bimolecular gas-phase exchange ZrH3Cl + SiH4 → ZrH4 + SiH3Cl by collision-limit rate theory on ωB97M-V//ωB97X-D3(BJ) (remark: not checked against measurements; no saddle was found, and the real rate may be far lower) → log10 of an upper bound on the fraction of collisions that lead to reaction at 100 °C in the high-pressure limit -19.0, log10 of an upper bound on the fraction of collisions that lead to reaction at 200 °C in the high-pressure limit -15.1, log10 of an upper bound on the fraction of collisions that lead to reaction at 300 °C in the high-pressure limit -12.5, log10 of an upper bound on the fraction of collisions that lead to reaction at 400 °C in the high-pressure limit -10.6
gas-phase reaction CoCl2 + H2O2 → Co(OOH)Cl + HCl by collision-limit rate theory on ωB97M-V//ωB97X-D3(BJ) (remark: this method missed its lab check on rates; no saddle was found, and the real rate may be far lower) → log10 of an upper bound on the fraction of collisions that lead to reaction at 100 °C in the high-pressure limit -6.6, log10 of an upper bound on the fraction of collisions that lead to reaction at 200 °C in the high-pressure limit -5.1, log10 of an upper bound on the fraction of collisions that lead to reaction at 300 °C in the high-pressure limit -4.1, log10 of an upper bound on the fraction of collisions that lead to reaction at 400 °C in the high-pressure limit -3.4
bimolecular gas-phase exchange ScCl3 + In(CH3)3 → Sc(CH3)Cl2 + In(CH3)2Cl by collision-limit rate theory on ωB97M-V//ωB97X-D3(BJ) (remark: not checked against measurements; no saddle was found, and the real rate may be far lower; the pair may be trapped as a complex) → log10 of an upper bound on the fraction of collisions that lead to reaction at 100 °C in the high-pressure limit -6.6, log10 of an upper bound on the fraction of collisions that lead to reaction at 200 °C in the high-pressure limit -5.0, log10 of an upper bound on the fraction of collisions that lead to reaction at 300 °C in the high-pressure limit -4.0, log10 of an upper bound on the fraction of collisions that lead to reaction at 400 °C in the high-pressure limit -3.3